Simulation summary

Compound, Case, Theory, Remark, Result
near-interface Ga dangling bond with three N back-bonds at Si3N4 on both polar faces of Al0.25Ga0.75N, "site in Al0.25Ga0.75N, distance to interface 1 = 0.6 Å, Al0.25Ga0.75N(0001) metal face next to Si3N4", hybrid DFT (HSE06), one site in one model; a metastable level; this method failed its lab check on Si and SiC, transition level above valence band of Al0.25Ga0.75N (+1/0) 2.89 eV; transition level below conduction band of Al0.25Ga0.75N (+1/0) 0.83 eV; transition level above valence band of amorphous Si3N4 (+1/0) 2.15 eV; transition level below conduction band of amorphous Si3N4 (+1/0) 2.30 eV
V_O near the Al2O3/Al0.25Ga0.75N(0001) interface, "a-Al2O3/Al0.25Ga0.75N(0001) Ga-face, interface 1, 0.8 Å into the a-Al2O3", hybrid DFT (HSE06), one site in one model; a metastable level; this method missed its lab check, transition level above valence band of Al0.25Ga0.75N (+1/0) 2.32 eV